Calculated properties

With r²SCAN+rVV10, we obtain for MnBrCl (P2/m) an exfoliation energy without dispersion correction of 1.9 meV/Å^2.